crystal; system; functional; remark; result
SiO₂(101) (α-cristobalite, 4.9 single silanols/nm²); "reaction O-AlMeCl* + NH2 → O-AlCl(CH2)* + NH3 (hydrogen abstraction by a radical; following O-H* + AlMe2Cl → O-AlMeCl* + CH4; the grafted Al is bonded to one O and one OH of the surface), 1.63 nm² supercell"; RPBE//r²SCAN+rVV10; "not checked against measurements; a lower path may exist; depends by tenths of an eV on whether the radical is hydrogen-bonded; depends on whether the radical takes a hydrogen bond"; "activation barrier (from the adsorbed state) 0.19 eV; transition-state energy (relative to the separated reactants) 0.20 eV; reverse barrier (from the adsorbed products) 0.54 eV"
(Ca, Zr) co-doped layered hexagonal GaN with 16.7% Ca and 16.7% Zr on the cation sites, layers held flat; 0% biaxial strain relative to the wurtzite phase's (0001) plane, one Ga₃₂Ca₈Zr₈N₄₈ SQS cell; DFT-r2SCAN; not checked against measurements; "lattice constant a 3.363 Å; lattice constant c 5.090 Å"